{"compound": "trigonal Zn2CdS2Te", "space_group": "P3m1, No. 156", "system": "+1% biaxial strain parallel to (11-20)", "method": "DFT-PBEsol", "lattice parameter along the a axis [Å]": 4.065, "lattice constant c [Å]": 20.34, "crystal density [g/cc]": 5.011, "mean nearest-neighbor separation [Å]": 2.438, "d_min(Cd–first shell) [Å]": 2.515, "maximum first-shell bond length around cadmium [Å]": 2.765}